Computed values

crystal, system, theory, remark, site-projected s spin magnetisation (PAW sphere) [electrons], spin-up minus spin-down p occupancy of the atom's PAW sphere [electrons]
low-density amorphous InGaZnO4 (4.75 g/cm³), "O atom (neighbours Ga at 1.91 Å (which has 4 O), Zn at 2.02 Å (4 O), In at 2.18 Å (4 O), In at 2.21 Å (5 O); 3.13 Å from the defect) at an O vacancy holding one H (charge 0; as H on metal; the missing O was bonded to 1 In, 1 Ga and 1 Zn; nearest metals In at 1.7 Å, Zn at 2.2 Å, Zn at 3.2 Å, In at 3.4 Å and Ga at 3.4 Å)", LAK on r2SCAN geometries, a learned potential made the glass; this form is never the stable one in HSE06, 0.007, 0.059